Computed values

tetragonal VRuCoIn (P4mm)
functional: PET-OMat-S (machine-learned potential)
V/N: 14.5 Å³/atom

rhombohedral Mg2In3 (R-3m), ε_biax = -4.5% in the (11-20) plane
functional: DFT-PBEsol
V/N: 22.7 Å³/atom